First-principles data

With DFT-r2SCAN, we obtain for GaMg4Pb (Fd-3m, no. 227) a mean atomic volume of 24.4 Å³/atom.